CsAs4N3O6 [P6/mmm], +5.4% shear strain between [1-100] and [11-20] by GAM (remark: doubtful) → hole eff. mass (directional harmonic avg.) 3.007 m0
La2SiO5 [C2/c], -1.5% biaxial strain in the (001) plane by r²SCAN → hole eff. mass (directional harmonic avg.) 2.367 m0, strain energy E_s 2.768 meV per atom, average in-plane normal stress (+ tensile, − compressive) -1.813 GPa
LiNbO2 [P6_3/mmc] by TASK → hole eff. mass (directional harmonic avg.) 0.640 m0
InAl4P4As [I-4] by rSCAN → hole eff. mass (directional harmonic avg.) 0.319 m0
BeMnS2 [I-42d] by r²SCAN → hole eff. mass (directional harmonic avg.) 1.949 m0, maximum local spin moment 4.279 μ_B, median optical transition energy E_med 6.884 eV
La2FeAlO6 [C2/m], +3% biaxial strain in the (001) plane, other dimensions held by r²SCAN (remark: doubtful) → hole eff. mass (directional harmonic avg.) 1.813 m0
kesterite Cu2ZnSiS4 by GGA-PBEsol → hole eff. mass (directional harmonic avg.) 0.890 m0, Voigt–Reuss–Hill shear modulus 38.14 GPa, Young's modulus (Voigt–Reuss–Hill average) 100.4 GPa, single-crystal elastic constant C11 123.7 GPa, single-crystal elastic constant C12 73.35 GPa
ordered MgSn0.5Ge0.5P2 [I-4] by WC → hole eff. mass (directional harmonic avg.) 0.288 m0
C6H22F4N2Sn [P-1] by mBEEF (remark: doubtful) → hole eff. mass (directional harmonic avg.) 6.319 m0
Cu6SnMoS8 [F-43m] by r²SCAN → hole eff. mass (directional harmonic avg.) 0.521 m0
Hg2Zn4S3Se3 [P3m1] by PBEsol+D3(BJ) → hole eff. mass (directional harmonic avg.) 0.214 m0
AsFBr2 [Cm] by LDA (remark: doubtful) → hole eff. mass (directional harmonic avg.) 0.912 m0
Ca2Bi2O7 [C2/m] by GGA-PBEsol (remark: doubtful) → hole eff. mass (directional harmonic avg.) 2.594 m0
LuSiNO2 [Imma], on the lattice of LuTiNO2 by GGA-PBEsol → hole eff. mass (directional harmonic avg.) 0.593 m0, median optical transition energy E_med 7.247 eV
ordered KTa0.5Nb0.5O3 [Cm], +2% uniaxial strain along [001] by WC → hole eff. mass (directional harmonic avg.) 1.629 m0
ScInGaAlAs4 [Pm] by GGA-PBEsol → hole eff. mass (directional harmonic avg.) 0.130 m0
ordered MoOI0.5Cl3.5 [P1], at 2 GPa by rev-vdW-DF2 (remark: doubtful) → hole eff. mass (directional harmonic avg.) 2.356 m0
BSb [P4_2/mnm], +1.2% shear strain between [110] and [001] by GGA-PBEsol → hole eff. mass (directional harmonic avg.) 0.285 m0, strain energy E_s 0.573 meV per atom, shearing stress (τ) 0.873 GPa
LiSr2AgO4 [P4/mmm] by GGA-PBEsol (remark: doubtful) → hole eff. mass (directional harmonic avg.) 1.600 m0
C5FeO5 [C2/c], -1% biaxial strain in the (001) plane by HISS (remark: doubtful) → hole eff. mass (directional harmonic avg.) 6.359 m0
InGaSSe [Pmn21] by GLLB-SC → hole eff. mass (directional harmonic avg.) 0.797 m0
Pb3ZrTi2O9 [P4/mmm], at 3 GPa by r²SCAN → hole eff. mass (directional harmonic avg.) 0.454 m0
marcasite FeS2 [Pnnm], -1.2% uniaxial strain along [010] by TPSS → hole eff. mass (directional harmonic avg.) 0.793 m0, strain energy E_s 2.507 meV per atom, axial stress under uniaxial loading (tensile positive) -4.892 GPa
ordered La2S0.5Se2.5 [Immm] by r²SCAN (remark: doubtful) → hole eff. mass (directional harmonic avg.) 0.777 m0